Calculated properties

* triclinic MnAg3Br2Cl6 (P-1, no. 2): r2SCAN+U+rVV10 atomic volume 23.7 Å³ per atom
* trigonal Pt2RhSr6 (P-31m, no. 162): r2SCAN meta-GGA electric field gradient V_zz at Pt -0.81 ×10²¹ V/m², asymmetry parameter η of the Pt EFG tensor 0.00
* Sr4AlNbO8 (P21/c), Ti on Nb's site, in the growth that favours it most: r2SCAN with HSE06 band edges defect formation energy at mid-gap -0.14 eV
* ZrO2 (110) [Fm-3m]/LaYO3 (001) [Pnma] junction: r2SCAN+rVV10 interface dipole barrier 0.61 eV
* rock-salt PbTe (Fm-3m), Te on Pb's site: DD-RSH-CAM (remark: further charges may be stable) ε(+2/+1) − E_v 0.37 eV, E_c − ε(+2/+1) 0.56 eV, ε(+1/-2) − E_v 0.44 eV, E_c − ε(+1/-2) 0.49 eV
* orthorhombic LiZn(CO3)(OH) (Pmn21, no. 31), O self-interstitial: r2SCAN with HSE06 band edges number of singly occupied orbitals in the +2 charge state 2
* Sr2PdAuIn4 (Amm2), 197Au Mössbauer spectrum: r2SCAN meta-GGA ΔE_Q(Au) 1.22 mm/s, electric field gradient V_zz at Au 10.0 ×10²¹ V/m², asymmetry parameter η of the Au EFG tensor 0.97
* triclinic C14H11EuN2O11 (P-1, no. 2): r2SCAN+rVV10 shifted to the HSE06 gap absorption threshold for vertical transitions at α = 10 μm⁻¹ 5.28 eV
* orthorhombic GdClF2 (Cmcm, no. 63): r2SCAN + SOC Gd orbital moment for magnetization along the c axis 0.014 μB, Gd orbital magnetic moment (spin quantization axis along a) 0.014 μB
* tetragonal CoFe2P (I-4, no. 82): r2SCAN + SOC P orbital moment for magnetization along the c axis -0.002 μB, P orbital magnetic moment (spin quantization axis along a) -0.002 μB
* tetragonal PtNiMg2 (I4/mmm, no. 139): r2SCAN meta-GGA electric field gradient V_zz at Pt 11.7 ×10²¹ V/m², asymmetry parameter η of the Pt EFG tensor 0.00
* orthorhombic PtIr3V2 (Cmmm, no. 65): r2SCAN + SOC Pt orbital moment for magnetization along the c axis 0.025 μB, orbital magnetic moment of platinum with spins along the b axis 0.012 μB